Simulation summary

GFN1-xTB (tight binding) run on Ga₆AlInP₆As₂ [P1, no. 1] finished: enthalpy of mixing ΔH_mix from the Cm end members Ga₃AlP₃As and Ga₃InP₃As = -15.59 meV atom⁻¹